| Compound | Symmetry | System | Method | Remark | Result |
|---|---|---|---|---|---|
| α-SrCN2 | Pnma | Ge substituting for N (site 1 of 2), 1 in 16 | HSE12 | - | calculated maximum gap around the Fermi energy 1.814 eV; calculated gap between the highest occupied and lowest unoccupied levels 1.409 eV; total magnetic moment per cell 1 Bohr magnetons; largest atomic spin magnetic moment 0.108 Bohr magnetons |
| NiAs-type TiSe | - | (11-20) facet, 6.7 Å film | DFT-r2SCAN | - | average DOS within approximately ±0.2 eV of the Fermi level 0.658 states/eV per atom |
| CdCN2 | I-42d | - | WC | - | calculated smallest direct gap 2.961 eV |
| FeCo4Ni4 | I4/mmm | (001) facet, 6.9 Å film | r²SCAN+rVV10 | - | E_vac − EF 4.72 eV |
| BaSr2Sc2O6 | I4/mmm | - | DFT-PBEsol | - | bulk elastic modulus 108 GPa |
| SrLa2Sn2 | P4/mbm | - | MACE-MPA-0 (machine-learned potential) | without LO-TO splitting | highest optical phonon frequency at Γ 130 1/cm |
| Ta2PdS6 | C2/m | substitutional Si impurity at the S site (site 3 of 3), 1 in 18 | r²SCAN-L | - | average DOS within approximately ±0.4 eV of the Fermi level 0.224 states/eV per atom |
| Ca2MnBiO6 | C2/m | - | DFT (LDA) | not the ground state; doubtful: it includes the strain energy of another functional's geometry | formation energy -2.23 eV atom⁻¹ |